Simulation summary

K2Li(BH4)(B12H12) in P1, triclinic, no spin / r²SCAN / volume 10 Å³ per atom
TiCu2Si2 in I4/mmm, tetragonal / r2SCAN+rVV10 / volume 13 Å³ per atom